## Li2MgH4 (Pbam)
r²SCAN results
electrons per atom (filled shells, H 1s): 1.6
band centre from the valence band top (filled shells, H 1s): -1.89 eV